DFT results

Be7 Hg1 S5 Se3 (space group P3m1) / WC / theoretical VBM–CBM gap: 1.10 eV
PbCO3 (space group Pmmn) / HSE06 / theoretical VBM–CBM gap: 4.86 eV [measured: PbCO3 (Pnma): band gap = 4.4 eV]
Bi1 In1 Se6 Zn3 (space group R3), cell parameters taken from Zn₃TlInSe₆ / r2SCAN / theoretical VBM–CBM gap: 1.55 eV
C4H10Se (space group P21), at 1 GPa / LDA / theoretical VBM–CBM gap: 3.73 eV
In4 P1 Sb3 (space group I4̄2m) / PBEsol / theoretical VBM–CBM gap: 0.00 eV
Cd2 S2 Te3 Zn3 (space group Cm) / SCAN / theoretical VBM–CBM gap: 0.89 eV
Cu15 Pd1 (space group P6̄m2) / r2SCAN / theoretical VBM–CBM gap: 0.00 eV
B1 AlN, uniaxial strain ∥ [110]: -2% / SCAN+rVV10 / theoretical VBM–CBM gap: 5.49 eV [measured: unstrained AlN (phase not stated): band gap = 6.2 eV (extrapolated to 0 K, Varshni fit)]
Ag1 H6 Ir1 Li2 (space group P3̄m1), (0001) biaxial strain, ε∥ = +1%, ε⊥ = 0 / vdW-DF2 / theoretical VBM–CBM gap: 2.52 eV
C5FeO5 (space group C2/c) / r²SCAN+D3(BJ) / theoretical VBM–CBM gap: 3.87 eV
Li3 Sb1 Te4 (space group Cmmm) / HSE06 / theoretical VBM–CBM gap: 0.00 eV
Ba1 Ge4 Sr1 (space group P2/m), cell parameters taken from BaSrSi₄ / HSE06 / theoretical VBM–CBM gap: 0.00 eV